Task: estimate the DFT-PBEsol result for a (1 0 0)-oriented surface of calcium ruthenium nickel silicide CaRuNiSi$_{2}$ (I$\bar{4}$m2) (slab thickness = 5.9 Å).
Answer: average DOS within approximately ±0.2 eV of the Fermi level 0.647 states/eV per atom

Q: What does hybrid DFT (HSE06) give for La2Co2BC3 (P1)?
A: The calculated bandgap energy is 0.00 eV.

Q: What does DFT (r2SCAN) give for Au substituting for Ru in RuRh2Ga3 (P-3m1) (25% Au)?
A: The lattice parameter along the a axis is 4.238 Å, the unit-cell edge length c is 10.64 Å, the ⟨d⟩ from the doped site to its 8 NNs is 2.731 Å and the lattice volume change on a per-atom basis is 2.467 %.

Task: estimate the DFT (r2SCAN) result for the neutral strontium vacancy in Sr$_{2}$CaZn$_{9}$ intermetallic (C2/m) (supercell size: 36 atoms, reference: pure elements).
Answer: ΔE$_{f}$ 1.35 eV

Q: What does hybrid DFT (HSE06) give for the (10-10) surface of MgCdZnS3 (P63mc) (3.4 Å film)?
A: The surface formation energy is 0.53 J/m2.

Task: estimate the RS-DDH result for tin incorporated on the bismuth sublattice (7-fold site) in Bi$_{2}$OSF$_{2}$ (Pmc2$_{1}$) (sublattice concentration 1/8).
Answer: calculated HOMO-LUMO gap 1.557 eV, net spin magnetic moment per cell 1 μ_B and highest spin moment of any atom 0.383 μ_B

Q: What does rMS-RPBEl give for Mn substituting for Fe in Ti2FeAl3 (P63/mmc) (25% Mn) (remark: doubtful)?
A: The average DOS within approximately ±0.4 eV of the Fermi level is 0.797 states/eV per atom, the electron spin polarization in an energy window around E$_{F}$ is 5.55 %, the net spin magnetic moment per cell is 1.386 μ_B and the highest spin moment of any atom is 2.379 μ_B.

Q: What does hybrid DFT (HSE06) give for Cd$_{5}$SSe$_{2}$Te$_{2}$(0 1 0) (Cm) (slab thickness = 6.6 Å)?
A: The CBM depth below vacuum is 3.70 eV.

Task: estimate the hybrid DFT (HSE06) result for FeIn2Se4 (I-4).
Answer: calculated largest energy gap near the Fermi level 1.861 eV, calculated HOMO-LUMO gap 1.861 eV and highest spin moment of any atom 3.564 μ_B

Task: estimate the DFT (r2SCAN) result for TiWCo$_{5}$RuAl$_{4}$ (Pmmm).
Answer: crystal density 8.125 g/cm^3, average nearest-neighbour interatomic distance 2.496 Å, lattice parameter along the a axis 2.941 Å, lattice parameter b 4.160 Å, unit-cell edge length c 12.29 Å and average distance between Ru and its 8 nearest neighbours 2.585 Å

Task: estimate the DFT-PBEsol result for La$_{3}$PtCu intermetallic (C2/m).
Answer: bulk elastic modulus 47 GPa

Task: estimate the DFT-PBEsol result for Hf$_{3}$MnRu$_{2}$ intermetallic (P4/mmm).
Answer: calculated bandgap energy 0.00 eV

Q: What does PBEsol0 give for a neutral Se-on-S antisite in Cd2HgS2Se (I-4m2) (30-atom cell)?
A: The calculated largest energy gap near the Fermi level is 1.911 eV and the calculated HOMO-LUMO gap is 1.911 eV.

Q: What does rev-vdW-DF2 give for iron incorporated on the platinum sublattice (site 2 of 2) in hafnium tin platinum selenide HfSnPt$_{2}$Se$_{8}$ (P2/m) (sublattice concentration 1/4) (remark: doubtful: the moment doesn't fit the electron count, so bands are partly filled on this k-mesh)?
A: The net spin magnetic moment per cell is 1.793 μ_B and the highest spin moment of any atom is 1.723 μ_B.

Q: What does DFT-PBEsol give for the neutral phosphorus vacancy (site 2 of 2) in zirconium phosphide ZrP (R3m) (28-atom simulation cell, P-rich chemical potentials)?
A: The ΔE$_{f}$ is 3.77 eV.

Task: estimate the HSEsol result for Cd$_{2}$GeSe$_{4}$ (Fmm2).
Answer: calculated bandgap energy 2.19 eV

Task: estimate the DFT (r2SCAN) result for Rb2NbCl4Br2 (I4/mmm).
Answer: formation energy per atom -1.80 eV per atom

Task: estimate the DFT-PBEsol result for the hafnium tantalum niobium carbide Hf$_{2}$Ta$_{4}$NbC$_{7}$ (I4mm).
Answer: average DOS within approximately ±0.4 eV of the Fermi level 0.291 states/eV per atom, VRH shear modulus G 225.3 GPa, aggregate Young's modulus Y (VRH) 545.0 GPa, elastic constant C$_{11}$ 594.8 GPa, elastic constant C$_{12}$ 226.3 GPa and elastic constant C$_{13}$ 115.3 GPa

Task: estimate the SevenNet-l3i5 (machine-learned potential) result for the neutral selenium vacancy (site 3 of 3) in scandium tin selenide Sc$_{6}$SnSe$_{5}$ (C2/m) (supercell size: 36 atoms, reference: pure elements).
Answer: ΔE$_{f}$ 4.07 eV

Q: What does r2SCAN+D3(BJ) give for Mg substituting for In (next to 4 Sb) in InAlPSb (R3m) (1 in 8)?
A: The energy of substitution is -0.58 eV.

Task: estimate the DFT-PBEsol result for gold incorporated on the copper sublattice in La$_{2}$Cu$_{2}$Ga intermetallic (C2/m) (sublattice concentration 1/14).
Answer: average DOS within approximately ±0.4 eV of the Fermi level 0.885 states/eV per atom

Task: estimate the DFT (r2SCAN) result for the neutral nitrogen vacancy (next to 3 Hf, 1 Sc and 2 Zr) in scandium hafnium zirconium nitride ScHf$_{2}$ZrN$_{4}$ (P2/m) (32-atom simulation cell).
Answer: average DOS within approximately ±0.4 eV of the Fermi level 0.272 states/eV per atom

Q: What does SCAN+rVV10 give for Rb4Mg4BiAs3 (I4mm)?
A: The effective mass of electrons is 0.13 m0.

Task: estimate the DFT-PBEsol result for RhIn$_{5}$ intermetallic (Pmma).
Answer: average DOS within approximately ±0.4 eV of the Fermi level 0.359 states/eV per atom